Computed values

Within TASK, As₂Hf₂Se [P3̄m1] is found to have a calculated E_g^dir of 0.834 eV.
B₂GaInP₄ [Amm2] was studied in PET-MAD-S 1.6 (machine-learned potential) (remark: without LO-TO splitting), where its highest-frequency Γ mode without LO–TO splitting equals 677 cm-1.
AuPt₂ [P3̄m1] was studied in LDA, where its cell volume per atom equals 15.3 A^3/atom.
Within r2SCAN, ZnAlNO [Pca21] is found to have an electron effective mass m* of 0.30 m_0.
Within LDA, NiSi₂Zr₂ [Immm] (remark: doubtful: it includes the strain energy of another functional's geometry) is found to have a heat of formation of -0.96 eV per atom.
CdMg₂S₄Zn [I4̄] was studied in PBEsol, where its hole effective mass m_h* harmonically averaged over directions equals 0.511 m_0, its Hill-averaged shear modulus G_H equals 20.74 GPa, its Hill-averaged Young's modulus equals 56.11 GPa, its maximum zone-centre phonon frequency ω_max of the modelled cell equals 359.0 cm-1, its E_mix (ref. MgZnS₂ and MgCdS₂, both I4̄2d) equals 3.140 meV atom⁻¹ and its Voigt-Reuss-Hill Poisson ratio ν_VRH equals 0.353.
Within rVV10, Br₂CdFTl [P2₁/m] is found to have a lattice parameter a of 7.927 angstrom, a unit-cell parameter b of 4.138 angstrom, a c of 8.637 angstrom, a ρ_calc of 6.045 g/cm3, a mean nearest-neighbour (NN) spacing of 2.541 angstrom and a β (conventional cell) of 106.0 deg.
Within HSE06, Lu₃MgY₂ [P4/mmm] (in the MgLa₃Y₂ lattice) is found to have a calculated bandgap energy of 0.00 eV.
AuK₄RbSb₂ [R3̄m] was studied in PBEsol+D4+SOC, where its stiffness matrix element C13 equals 5.92 GPa, its stiffness matrix element C33 equals 44.88 GPa, its stiffness matrix element C44 equals 1.81 GPa and its Voigt-Reuss-Hill Poisson ratio ν_VRH equals 0.349.
Within optB88-vdW, Cu₂PbS₂Se₂Zn [Fmm2] (remark: without LO-TO splitting) is found to have a highest-frequency Γ mode without LO–TO splitting of 276 cm-1.
Within r2SCAN, AlAuS₂ [C2/c] is found to have an electron effective mass m* of 0.28 m_0.
Within rigid-ion Morse (force field), SrSi4O9 [P-6c2] is found to have a bulk modulus of 120 GPa.